Crystal  Symmetry  System  Functional  Result  expt.
K6FeSb5S12  C2  -  HSE06  theoretical minimum direct band gap 1.95 eV; theoretical electronic band gap Eg with SOC included 1.92 eV  -
Ba2V2Te2O11  P21/m  -  r²SCAN  shear modulus of elasticity 23 GPa; Young modulus 60 GPa  -
chalcopyrite zinc tin diarsenide  I-42d  -  HSE06  theoretical minimum direct band gap 0.76 eV; theoretical electronic band gap Eg with SOC included 0.64 eV  band gap = 0.73 eV (chalcopyrite, at Γ), band gap = 0.73 eV
Cs3Pt  P63/mcm  -  r2SCAN+D3  cell volume per atom 75.3 A^3/atom  -
MgZr3Sn3O13  P63  -  HSE06  net magnetic moment μ 0.00 Bohr magnetons per atom  -
BeSiO3  Ibam  gap: HSE06  the Bethe-Salpeter equation (on r2SCAN's bands, from HSE06's gap)  first bright exciton energy (based on the HSE06 gap) 7.24 eV  -
Ti3W2NiCu3  Cmcm  -  r²SCAN  net magnetic moment μ 0.00 Bohr magnetons per atom  -
Li3I2Br  Cmc21  (110) surface plane  r2SCAN+rVV10  E_surf 0.23 J m-2  -
ZrIn2  I41/amd  (114) surface plane  r²SCAN  E_surf 1.08 J m-2  -
Sr2NiF6  P-3  -  r2SCAN+U+rVV10  E_f -3.60 eV/atom  -
Hf4TaGe3  I4/mcm  -  GGA-PBEsol  mean energy for a set of vacant lattice sites 2.20 eV  -
LuZr2N  P-3m1  -  r²SCAN  cell volume per atom 19.0 A^3/atom  -
Ga5IrSi3O15  P-1  -  HSE06 with spin-orbit coupling where it matters, over all directions  conduction-band effective mass 0.40 m₀  -
Sc2Ti3CN4  I4/mmm  -  r²SCAN  bulk modulus 249 GPa  -
Y4Rh3Pt9  Pm-3m  -  r²SCAN  shear modulus of elasticity 79 GPa; Young modulus 207 GPa  -
Tl2SiO5  Pnnm  (110) surface plane  r²SCAN  E_surf 0.60 J m-2  -
GeSbTe  Imm2  -  r2SCAN+rVV10  cell volume per atom 28.5 A^3/atom  -
Ba11BiCu6W6O36  P1  -  HSE06  cell volume per atom 13.6 A^3/atom  -
ordered MgTe0.5Se0.5  I-42d  As replacing Se (AsSe)  the study of a defect (r2SCAN, along one configuration coordinate)  room-temperature linewidth of the acceptor emission band 0.38 eV; Huang-Rhys factor of the defect 14.9  -
Ag2SnF6  P-31m  -  r2SCAN+rVV10, averaged at 300 K  mean hole effective mass mh* 5.19 m₀  -
LuBi3O6  I-42m  (110) surface  r²SCAN  E_surf 0.74 J m-2  -
ScInSe2  R-3m  (0001) surface plane  r2SCAN+rVV10  semilocal electron affinity χ = E_vac − EC 3.45 eV; ionisation potential from a semi-local functional 3.55 eV  -
Ba13CaAcBi7In6O42  R3  -  r2SCANh  E_f -2.17 eV/atom  -
Hf3MnHg2  P4/nmm  -  r²SCAN  net magnetic moment μ 0.00 Bohr magnetons per atom  -
CaAg2SiO4  P213  -  HSE06  net magnetic moment μ 0.00 Bohr magnetons per atom  -
wurtzite-stannite Cu2MgSiSe4  -  -  r2SCAN+rVV10  E_f -0.63 eV/atom  -
Nb2Mn2FeSi  C2/m  -  r²SCAN  density 7.74 g/cm^3; decomposition energy (negative if stable) 5 meV per atom; cohesion energy 5.12 eV/atom; Fermi-level density of states 0.60 per eV per atom  -
KB5C  P4mm  -  r2SCAN+rVV10  cell volume per atom 9.9 A^3/atom  -
ilmenite TiSnO3  -  -  HSE06+D3  cell volume per atom 14.6 A^3/atom  -
Zr32BC24N7  Pmmm  -  r²SCAN  E_f -1.24 eV/atom  -
NaLiMg2Zn4Ga2O10  P21  -  HSE06  theoretical energy band gap 3.85 eV  -
Hg2Pt3S8  R-3m  -  r²SCAN  cell volume per atom 21.2 A^3/atom  -